Calculated properties

## a-Al2O3 functionalized with OH at 7.2 groups/nm², surface Al atom (bonded to 5 O, and to P of the adsorbate; 2.0 Å below the adsorbate-free surface's top heavy atom) beside intact adsorbed PH3, surface concentration Γ = 0.90 nm⁻²
PBEsol ΔSCF on r²SCAN+rVV10 geometries results
remark: its lab check passed, but had no case like this; one small patch, and a learned potential made the glass; the surface is metastable, as it has a lower form; its calibration, in a metal, may not carry over
core-level Al 2p3/2 binding energy (from the vacuum level of the adsorbate-free surface, calibrated to one measured line): 79.56 eV